[r²SCAN molecular dynamics] Cl-passivated Si(100)-2×1 (one Cl on every dimer atom) after Cl-to-F exchange at an areal density of 6.8 nm⁻², recoil ejection of F from the surface, T = 0 K, cell area A = 1.18 nm², E_recoil = 6.915 eV, outward and ⊥ surface, outermost F bound to 1 surface Si, single trajectory: maximum restoring force on the F atom = 4.15 eV/Å, outward normal displacement of F at peak force = 0.45 angstrom, polar angle of the outgoing velocity as the F comes free = 20 degrees, parallel kinetic energy E∥ of F on clearing the surface = 0.08 eV, slab KE as F clears the surface = 0.34 eV, maximum slab-atom displacement d_max as the F clears the surface = 0.49 angstrom
[r²SCAN molecular dynamics] fluorinated monoclinic ZrO2(001), with 7.5 bridging F per nm², recoil ejection of F from the surface, one trajectory with 8.43 eV imparted along the outward normal to the topmost atom, F, held to the surface by 2 F-Zr bonds, 1.07 nm² surface cell at 0 K (remark: the fragment may still share charge with the slab where its flight was stopped): maximum restoring force on the F atom = 3.22 eV/Å, outward normal displacement of F at peak force = 0.80 angstrom, polar angle of the outgoing velocity as the F comes free = 8 degrees, parallel kinetic energy E∥ of F on clearing the surface = 0.04 eV, slab KE as F clears the surface = 0.39 eV, maximum slab-atom displacement d_max as the F clears the surface = 0.41 angstrom
[r²SCAN molecular dynamics] amorphous HfO2 with 6.7 OH per nm², then modified (OH replaced by F: 0.8 per nm²), recoil ejection of F from the surface, T = 0 K, cell area A = 1.19 nm², E_recoil = 8.367 eV, outward and ⊥ surface, outermost F bound to 1 surface Hf, single trajectory (remark: the fragment may still share charge with the slab where its flight was stopped; a learned potential made the glass): maximum restoring force on the F atom = 2.81 eV/Å, outward normal displacement of F at peak force = 0.54 angstrom, polar angle of the outgoing velocity as the F comes free = 10 degrees, parallel kinetic energy E∥ of F on clearing the surface = 0.09 eV, slab KE as F clears the surface = 0.16 eV, maximum slab-atom displacement d_max as the F clears the surface = 0.61 angstrom